We ran G0W0 with spin-orbit coupling on rhombohedral Sb2TeSe2 (R-3m) and found that its calculated Eg is 0.4 eV.